First-principles data

r2SCAN+rVV10 gives a-S₈₁Sb₁₉ (remark: a learned potential made the glass; this method failed its lab check; its conductivities tend to be low) a harmonic Allen-Feldman heat conductivity at room temperature of 0.159 W/m·K and a 300 K thermal diffusivity of 0.116 mm²/s.
r2SCAN+rVV10 gives a-Ge₄₇Se₁₇Te₃₆ (remark: a learned potential made the glass; this method failed its lab check; its conductivities tend to be low) a harmonic Allen-Feldman heat conductivity at room temperature of 0.165 W/m·K and a 300 K thermal diffusivity of 0.122 mm²/s.
r2SCAN+rVV10 gives a-Si₀.₆La₀.₂₄Al₀.₁₆O₁.₈ (remark: a learned potential made the glass; this method failed its lab check; its conductivities tend to be low) a harmonic Allen-Feldman heat conductivity at room temperature of 0.728 W/m·K and a 300 K thermal diffusivity of 0.382 mm²/s.
r2SCAN+rVV10 predicts that a-B₃₈C₆₂ (ρ = 3.042 g/cm³) (remark: a learned potential made the glass; the glass is under strong stress; this method failed its lab check; its conductivities tend to be low) has a harmonic Allen-Feldman heat conductivity at room temperature of 2.09 W/m·K and a 300 K thermal diffusivity of 0.851 mm²/s.
r2SCAN+rVV10 gives a-C₀.₆₇B₀.₂₈Si₀.₀₅ (ρ = 2.778 g/cm³) (remark: a learned potential made the glass; this method failed its lab check; its conductivities tend to be low) a harmonic Allen-Feldman heat conductivity at room temperature of 1.76 W/m·K and a 300 K thermal diffusivity of 0.776 mm²/s.
r2SCAN+rVV10 gives amorphous Sn66Ga34 oxide (remark: a learned potential made the glass; this method failed its lab check; its conductivities tend to be low) a harmonic Allen-Feldman heat conductivity at room temperature of 0.806 W/m·K and a 300 K thermal diffusivity of 0.327 mm²/s.
r2SCAN+rVV10 gives a-Ge₃₄Se₆₆ (remark: a learned potential made the glass; this method failed its lab check; its conductivities tend to be low) a harmonic Allen-Feldman heat conductivity at room temperature of 0.161 W/m·K and a 300 K thermal diffusivity of 0.125 mm²/s.
r2SCAN+rVV10 gives amorphous Sn80Si12Al8 oxide (remark: a learned potential made the glass; this method failed its lab check; its conductivities tend to be low) a harmonic Allen-Feldman heat conductivity at room temperature of 0.756 W/m·K and a 300 K thermal diffusivity of 0.314 mm²/s.
r2SCAN+rVV10 predicts that a-Hf₀.₉₃Pb₀.₀₇O₁.₉₃ (remark: a learned potential made the glass; this method failed its lab check; its conductivities tend to be low) has a harmonic Allen-Feldman heat conductivity at room temperature of 0.809 W/m·K and a 300 K thermal diffusivity of 0.323 mm²/s.
r2SCAN+rVV10 predicts that a-Ga₀.₅In₀.₂₇Sn₀.₂₃O₁.₆₁₅ (remark: a learned potential made the glass; this method failed its lab check; its conductivities tend to be low) has a harmonic Allen-Feldman heat conductivity at room temperature of 0.836 W/m·K and a 300 K thermal diffusivity of 0.328 mm²/s.
r2SCAN+rVV10 predicts that a-As₄₀S₃₅Te₂₅ (remark: a learned potential made the glass; this method failed its lab check; its conductivities tend to be low) has a harmonic Allen-Feldman heat conductivity at room temperature of 0.143 W/m·K and a 300 K thermal diffusivity of 0.108 mm²/s.
r2SCAN+rVV10 predicts that an amorphous solid of 25.0% Ag, 25.0% Sb, 50.0% Te by atoms (remark: a learned potential made the glass; this method failed its lab check; its conductivities tend to be low) has a harmonic Allen-Feldman heat conductivity at room temperature of 0.176 W/m·K and a 300 K thermal diffusivity of 0.131 mm²/s.
r2SCAN+rVV10 predicts that amorphous Ba45Zn32Si23 oxide (remark: a learned potential made the glass; this method failed its lab check; its conductivities tend to be low) has a harmonic Allen-Feldman heat conductivity at room temperature of 0.454 W/m·K and a 300 K thermal diffusivity of 0.232 mm²/s.
r2SCAN+rVV10 gives a-Si₀.₅₄Al₀.₂₈Ge₀.₁₈O₁.₈₆ (remark: a learned potential made the glass; this method failed its lab check; its conductivities tend to be low) a harmonic Allen-Feldman heat conductivity at room temperature of 0.832 W/m·K and a 300 K thermal diffusivity of 0.454 mm²/s.
r2SCAN+rVV10 gives a-C₀.₉₅H₀.₀₅ (ρ = 3.186 g/cm³) (remark: a learned potential made the glass; the glass is under strong stress; this method failed its lab check; its conductivities tend to be low) a harmonic Allen-Feldman heat conductivity at room temperature of 2.34 W/m·K and a 300 K thermal diffusivity of 1.18 mm²/s.
r2SCAN+rVV10 predicts that a-As₂₉Ge₃₂Se₃₉ (remark: a learned potential made the glass; this method failed its lab check; its conductivities tend to be low) has a harmonic Allen-Feldman heat conductivity at room temperature of 0.186 W/m·K and a 300 K thermal diffusivity of 0.128 mm²/s.
r2SCAN+rVV10 gives a-Ge₂₆Se₄₀Te₃₄ (remark: a learned potential made the glass; this method failed its lab check; its conductivities tend to be low) a harmonic Allen-Feldman heat conductivity at room temperature of 0.132 W/m·K and a 300 K thermal diffusivity of 0.109 mm²/s.
r2SCAN+rVV10 predicts that amorphous Zr52Y48 oxide (remark: a learned potential made the glass; this method failed its lab check; its conductivities tend to be low) has a harmonic Allen-Feldman heat conductivity at room temperature of 0.977 W/m·K and a 300 K thermal diffusivity of 0.408 mm²/s.
r2SCAN+rVV10 predicts that a-As₁₉Ge₂₀S₂₄Se₃₇ (remark: a learned potential made the glass; this method failed its lab check; its conductivities tend to be low) has a harmonic Allen-Feldman heat conductivity at room temperature of 0.159 W/m·K and a 300 K thermal diffusivity of 0.121 mm²/s.
r2SCAN+rVV10 gives a-Ge₃₅Se₄₈Te₁₇ (remark: a learned potential made the glass; this method failed its lab check; its conductivities tend to be low) a harmonic Allen-Feldman heat conductivity at room temperature of 0.152 W/m·K and a 300 K thermal diffusivity of 0.119 mm²/s.
r2SCAN+rVV10 predicts that a-Ge₈In₅Se₈₇ (remark: a learned potential made the glass; this method failed its lab check; its conductivities tend to be low) has a harmonic Allen-Feldman heat conductivity at room temperature of 0.135 W/m·K and a 300 K thermal diffusivity of 0.105 mm²/s.
r2SCAN+rVV10 gives a-Zr₀.₇₂Si₀.₂₁Al₀.₀₇O₁.₉₆₅ (remark: a learned potential made the glass; this method failed its lab check; its conductivities tend to be low) a harmonic Allen-Feldman heat conductivity at room temperature of 0.962 W/m·K and a 300 K thermal diffusivity of 0.403 mm²/s.
r2SCAN+rVV10 gives a-As₂₆Ge₃₄Se₄₀ (remark: a learned potential made the glass; this method failed its lab check; its conductivities tend to be low) a harmonic Allen-Feldman heat conductivity at room temperature of 0.181 W/m·K and a 300 K thermal diffusivity of 0.124 mm²/s.
r2SCAN+rVV10 predicts that amorphous Al79P21 oxide (remark: a learned potential made the glass; this method failed its lab check; its conductivities tend to be low) has a harmonic Allen-Feldman heat conductivity at room temperature of 1.13 W/m·K and a 300 K thermal diffusivity of 0.517 mm²/s.
r2SCAN+rVV10 gives a-Ge₇S₅₀Sb₃₃Se₁₀ (remark: a learned potential made the glass; this method failed its lab check; its conductivities tend to be low) a harmonic Allen-Feldman heat conductivity at room temperature of 0.183 W/m·K and a 300 K thermal diffusivity of 0.136 mm²/s.
r2SCAN+rVV10 gives amorphous Si50N35H15 at 2.273 g/cm³ (remark: a learned potential made the glass; this method failed its lab check; its conductivities tend to be low) a harmonic Allen-Feldman heat conductivity at room temperature of 0.770 W/m·K and a 300 K thermal diffusivity of 0.441 mm²/s.
r2SCAN+rVV10 predicts that a-As₃₁Ge₁₇Se₂₉Te₂₃ (remark: a learned potential made the glass; this method failed its lab check; its conductivities tend to be low) has a harmonic Allen-Feldman heat conductivity at room temperature of 0.134 W/m·K and a 300 K thermal diffusivity of 0.104 mm²/s.
r2SCAN+rVV10 predicts that amorphous Sb46Se54 (remark: a learned potential made the glass; this method failed its lab check; its conductivities tend to be low) has a harmonic Allen-Feldman heat conductivity at room temperature of 0.179 W/m·K and a 300 K thermal diffusivity of 0.137 mm²/s.
r2SCAN+rVV10 predicts that a-Ta₀.₈₉Sc₀.₁₁O₂.₃₉ (remark: a learned potential made the glass; this method failed its lab check; its conductivities tend to be low) has a harmonic Allen-Feldman heat conductivity at room temperature of 0.671 W/m·K and a 300 K thermal diffusivity of 0.302 mm²/s.
r2SCAN+rVV10 gives a-Zn₀.₆₄Sn₀.₂₉Ga₀.₀₇O₁.₃₂₅ (remark: a learned potential made the glass; this method failed its lab check; its conductivities tend to be low) a harmonic Allen-Feldman heat conductivity at room temperature of 0.807 W/m·K and a 300 K thermal diffusivity of 0.304 mm²/s.
r2SCAN+rVV10 gives amorphous Ag20Ge19Si11S50 (remark: a learned potential made the glass; this method failed its lab check; its conductivities tend to be low) a harmonic Allen-Feldman heat conductivity at room temperature of 0.230 W/m·K and a 300 K thermal diffusivity of 0.136 mm²/s.
r2SCAN+rVV10 gives a-Nb₀.₄₇Ti₀.₃₈Si₀.₁₅O₂.₂₃₅ (remark: a learned potential made the glass; this method failed its lab check; its conductivities tend to be low) a harmonic Allen-Feldman heat conductivity at room temperature of 0.843 W/m·K and a 300 K thermal diffusivity of 0.387 mm²/s.